First-principles data

saddle point for the gas-phase SiHF3 + BH3 → SiH2F2 + BH2F ligand-exchange reaction, singlet path; ωB97X-D3(BJ); length of the forming B–F bond: 1.57 angstrom; BO_Mayer(B–F) of the forming bond: 0.56